DFT (r2SCAN) run on VIr on GaN(0001) finished: interfacial energy = 1.10 J/m2
r²SCAN+rVV10 with HSE06 band edges run on SiC2N4(111) (Pn-3m)/Sr3V2O8(0001) (R-3m) finished: valence band offset of SiC2N4 with respect to Sr3V2O8 = 1.67 eV, conduction band offset of SiC2N4 with respect to Sr3V2O8 = 2.00 eV
r²SCAN+rVV10 with HSE06 band edges run on LuVO4(100) (I4_1/amd)/La2O3(01-11) (P-3m1) finished: valence band offset of LuVO4 with respect to La2O3 = -1.91 eV, conduction band offset of LuVO4 with respect to La2O3 = -2.76 eV
r²SCAN+rVV10 with HSE06 band edges run on KPrTe2(10-14) (R-3m)/Ca2Sn(100) (Pnma) (remark: 4f levels left out) finished: valence band offset of KPrTe2 with respect to Ca2Sn = -1.70 eV, conduction band offset of KPrTe2 with respect to Ca2Sn = -0.47 eV